Computed values

Sr2Ca2Mn3TiO12 (Pm)
functional: HSE06
calculated VBM–CBM gap: 2.10 eV

K2CaAs2O7 (#14)
functional: r²SCAN
formation energy from the elements: -2.07 eV atom⁻¹

FeSeO4 (#31)
functional: r2SCAN+U
volume per atom: 12.2 A^3/atom

BaCu2Au3 (#191)
functional: r²SCAN
imaginary part of the interband dielectric function at 0.5 eV: 97
imaginary part of the interband dielectric function at 0.75 eV: 51
imaginary part of the interband dielectric function at 1 eV: 28
imaginary part of the interband dielectric function at 1.25 eV: 17
imaginary part of the interband dielectric function at 1.5 eV: 13
imaginary part of the interband dielectric function at 2 eV: 7.3

ordered YTe0.5Se0.5 (#160)
functional: HSE06
calculated Eg (with SOC): 0.00 eV

Li6Au5Zn (#12)
functional: r²SCAN
mean atoms-in-molecules (AIM) charge on Li: 0.86 e
mean atoms-in-molecules (AIM) charge on Au: -1.00 e
mean atoms-in-molecules (AIM) charge on Zn: -0.14 e

Lu3TlC (#221)
functional: r²SCAN
reflectance dip wavelength: 450 nm
reflectivity at the dip: 41 %

MgHf2ZrIr4 (#166)
functional: r²SCAN
magnitude of e²qQ/h at the Hf site: 72.7 MHz
highest NQR transition frequency for Hf: 15.6 MHz
Vzz(Zr): -0.66 ×10²¹ V/m²
η of the EFG at Zr: 0.00
magnitude of e²qQ/h at the Zr site: 2.81 MHz
highest NQR transition frequency for Zr: 0.844 MHz

Sc3Pd2 (P4/mbm)
functional: r²SCAN
NN Sc–Pd separation: 2.78 Å

ordered Mg0.25Hg0.75Te (#215)
functional: r2SCAN+rVV10
shear elastic modulus: 13.1 GPa
tensile modulus: 35.6 GPa
lateral contraction ratio ν: 0.36
ρ: 6.86 g/cm3
incompressibility K: 41.8 GPa
universal anisotropy index (5G_V/GR + KV/KR − 6): 1.2

KPdF3 (#221)
functional: r²SCAN
electron DOS effective mass: 3.8 m_e
300 K effective density of conduction-band states NC: 1.9e+20 cm⁻³
energy separation to the next conduction band of the same spin: 0.78 eV
effective mass of a hole (m*h): 0.92 m_e
hole density-of-states effective mass: 9.5 m_e
effective density of states in the valence band at 300 K: 7.3e+20 cm⁻³

SrMg3Ni (#221)
functional: r²SCAN
volume per atom: 24.7 A^3/atom

AlGe (Cm)
functional: r²SCAN
plasma frequency: 6.14 eV
rms electron group velocity at EF: 11.5 ×10⁵ m/s
resistivity–mean free path product (ρλ): 17.4 ×10⁻¹⁶ Ω m²
minimum plasma frequency: 2.20 eV
maximum Drude plasma frequency: 9.88 eV
ρλ along the most favorable axis: 7.68 ×10⁻¹⁶ Ω m²

ZnGa2AlAs4 (I-42m)
functional: r²SCAN
Re εr at 633 nm wavelength: 4.9
dielectric loss factor ε″ at 633 nm wavelength: 1.2

V2Pd6Pt (#12)
functional: r²SCAN
Vzz(V): 1.55 ×10²¹ V/m²
η of the EFG at V: 0.83
magnitude of e²qQ/h at the V site: 1.95 MHz
highest NQR transition frequency for V: 0.387 MHz

Sc3Au2Al3 (P-62m)
functional: r²SCAN
absorption cross section per particle volume (C_abs/V) for a small sphere immersed in water, 400 to 700 nm: 19 μm²/μm³
absorption cross section per particle volume (C_abs/V) for a small sphere immersed in water, 700 to 1350 nm: 4.3 μm²/μm³

La4Mg7Sn6 (#12)
functional: r²SCAN
magnetic moment: 0.04 μB/atom

Mg3Pd2Sn2 (#12)
functional: r²SCAN
N_4d(EF) of Pd in states/(eV·Pd atom): 0.16
N_5s(EF) of Sn in states/(eV·Sn atom): 0.059
N_5p(EF) of Sn in states/(eV·Sn atom): 0.44

ScMgPdAg (F-43m)
functional: r²SCAN
remark: metallic, and in good metals electrons carry most of the heat
B/G: 3.01
speed of longitudinal sound waves: 4.57 km s⁻¹
vt: 2.20 km s⁻¹
Debye velocity: 2.47 km s⁻¹
TD: 281 K
minimal lattice thermal conductivity (k_min): 0.73 W/m-K

Cs2AgHgF6 (#139)
functional: r²SCAN
NN Hg–F separation: 2.10 Å
NN Ag–F separation: 2.11 Å
NN Cs–F separation: 3.20 Å

Y8NiAg2 (#8)
functional: r²SCAN
plasma frequency: 1.74 eV
rms electron group velocity at EF: 1.93 ×10⁵ m/s
resistivity–mean free path product (ρλ): 34.2 ×10⁻¹⁶ Ω m²
minimum plasma frequency: 1.38 eV
maximum Drude plasma frequency: 2.14 eV
ρλ along the most favorable axis: 24.7 ×10⁻¹⁶ Ω m²

CsRbSiO3 (C2/m)
functional: r²SCAN
calculated lowest direct bandgap: 4.77 eV

Ta3MoSeS7 (#160)
functional: HSE06
largest magnitude of the magnetisation integrated over one Ta-centred atomic sphere: 0.37 μ_B

CsMnNpS3 (#11)
functional: r2SCAN+rVV10
electron DOS effective mass: 1.9 m_e
300 K effective density of conduction-band states NC: 6.6e+19 cm⁻³
energy separation to the next conduction band of the same spin: 0.14 eV
effective mass of a hole (m*h): 0.86 m_e
hole density-of-states effective mass: 3.5 m_e
effective density of states in the valence band at 300 K: 1.6e+20 cm⁻³